Formula & Space group & Method & Remark & Orientationally averaged effective hole mass (harmonic average) [mₑ] \\
\hline
CaAl2HfO6 & P4/mmm & DFT (r2SCAN) & doubtful & 0.829 \\